compound  space group  theory  interband ε2 (3 eV)  interband ε2 (5 eV)
Mg2PtIn8  P4/mmm  DFT (r2SCAN)  6.1  2.4